{"formula": "a-In–Ga–Zn–O with cation ratio In:Ga:Zn = 2:3:1", "case": "H atom (of a hydroxyl; nearest O at 0.997 and 1.75 Å; its O has Ga at 1.91 Å (which has 4 O), In at 2.29 Å (6 O), In at 2.52 Å (4 O)) at interstitial H (charge -1; as a hydroxyl; nearest metals Ga at 2.3 Å, Ga at 2.3 Å, Ga at 2.7 Å, In at 2.8 Å and In at 2.9 Å)", "xc": "r²SCAN", "remark": "such values missed their lab check, which had only other elements; a learned potential made the glass; metals trap two of the electrons, and in HSE06 such forms are almost never as stable as charge +1", "quadrupolar coupling C_Q(²H) [MHz]": 0.201, "quadrupole asymmetry parameter η": 0.10}
{"formula": "a-In–Ga–Zn–O with cation ratio In:Ga:Zn = 5:1:3", "case": "H atom (neighbours Ga at 1.63 Å (which has 4 O), Zn at 1.72 Å (4 O); nearest O at 2.42 and 2.45 Å) at an O vacancy holding two H (charge 0; as two H on metals; the missing O was bonded to 2 In, 1 Ga and 1 Zn; nearest metals Zn at 2.1 Å, Ga at 2.1 Å, In at 2.2 Å, In at 2.3 Å and In at 3.4 Å)", "xc": "HSE06 on r2SCAN geometries", "remark": "such values missed their lab check, which had only other elements; a learned potential made the glass", "quadrupolar coupling C_Q(²H) [MHz]": 0.078, "quadrupole asymmetry parameter η": 0.29}
{"formula": "amorphous gallium zinc oxide with an atomic Ga:Zn ratio of 5:1", "case": "H atom (neighbours Ga at 1.55 Å (which has 4 O); nearest O at 2.37 and 2.39 Å) at interstitial H (charge -1; as H on metal; nearest metals Ga at 1.5 Å, Ga at 2.4 Å, Ga at 2.6 Å, Ga at 3.0 Å and Ga at 3.1 Å)", "xc": "HSE06 on r2SCAN geometries", "remark": "such values missed their lab check, which had only other elements; a learned potential made the glass; usually not the lowest form at this charge", "quadrupolar coupling C_Q(²H) [MHz]": 0.080, "quadrupole asymmetry parameter η": 0.03}
{"formula": "amorphous gallium zinc oxide with an atomic Ga:Zn ratio of 1:2", "case": "H atom (neighbours Ga at 1.61 Å (which has 3 O), Zn at 1.91 Å (3 O); nearest O at 2.62 and 2.70 Å) at an O vacancy holding one H (charge +1; as H on metal; the missing O was bonded to 2 Ga and 1 Zn; nearest metals Ga at 2.1 Å, Zn at 2.3 Å, Ga at 2.4 Å, Ga at 3.0 Å and Zn at 3.2 Å)", "xc": "r²SCAN", "remark": "such values missed their lab check, which had only other elements; a learned potential made the glass; includes a lasting rearrangement of the glass", "quadrupolar coupling C_Q(²H) [MHz]": 0.056, "quadrupole asymmetry parameter η": 0.51}
{"formula": "amorphous In-Ga-Zn oxide (In:Ga:Zn = 2:1:3)", "case": "H atom (neighbours Zn at 1.70 Å (which has 3 O), Zn at 1.80 Å (4 O); nearest O at 2.60 and 2.61 Å; H at 1.62 Å) at two interstitial H from a split H2 (charge 0; as one H on metal and a hydroxyl; the metals nearest to either H are Zn at 1.7 Å, Zn at 1.8 Å, Zn at 2.2 Å, In at 2.6 Å and In at 2.8 Å)", "xc": "r²SCAN", "remark": "such values missed their lab check, which had only other elements; a learned potential made the glass", "quadrupolar coupling C_Q(²H) [MHz]": 0.049, "quadrupole asymmetry parameter η": 0.36}
{"formula": "Ga2O3 (amorphous)", "case": "H atom (neighbours Ga at 1.59 Å (which has 4 O); nearest O at 2.40 and 2.61 Å) at an O vacancy holding one H (charge -1; as H on metal; the missing O was bonded to 3 Ga; nearest metals Ga at 1.4 Å, Ga at 1.5 Å, Ga at 2.6 Å, Ga at 2.8 Å and Ga at 3.4 Å)", "xc": "r²SCAN", "remark": "such values missed their lab check, which had only other elements; a learned potential made the glass; the structure isn't a minimum in HSE06; metals trap two of the electrons", "quadrupolar coupling C_Q(²H) [MHz]": 0.066, "quadrupole asymmetry parameter η": 0.06}
{"formula": "amorphous gallium zinc oxide with an atomic Ga:Zn ratio of 1:1", "case": "H atom (neighbours Zn at 1.74 Å (which has 3 O), Zn at 1.79 Å (4 O); nearest O at 2.54 and 2.56 Å) at interstitial H (charge -1; as H on metal; nearest metals Zn at 1.7 Å, Zn at 1.8 Å, Zn at 2.3 Å, Zn at 2.4 Å and Zn at 2.7 Å)", "xc": "r²SCAN", "remark": "such values missed their lab check, which had only other elements; a learned potential made the glass; usually not the lowest form at this charge; includes a lasting rearrangement of the glass", "quadrupolar coupling C_Q(²H) [MHz]": 0.035, "quadrupole asymmetry parameter η": 0.49}
{"formula": "a-In–Ga–Zn–O with cation ratio In:Ga:Zn = 1:1:4", "case": "H atom (of a hydroxyl; nearest O at 0.988 and 1.70 Å; its O has Zn at 2.04 Å (which has 4 O), Ga at 2.07 Å (5 O), Zn at 2.31 Å (4 O)) at interstitial H (charge -1; as a hydroxyl; nearest metals Zn at 2.4 Å, Ga at 2.6 Å, Zn at 2.6 Å, Ga at 2.7 Å and Zn at 2.8 Å)", "xc": "HSE06 on r2SCAN geometries", "remark": "such values missed their lab check, which had only other elements; a learned potential made the glass; the structure isn't a minimum in HSE06; it may ionize in a larger cell; metals trap two of the electrons, and in HSE06 such forms are almost never as stable as charge +1; includes a lasting rearrangement of the glass", "quadrupolar coupling C_Q(²H) [MHz]": 0.220, "quadrupole asymmetry parameter η": 0.06}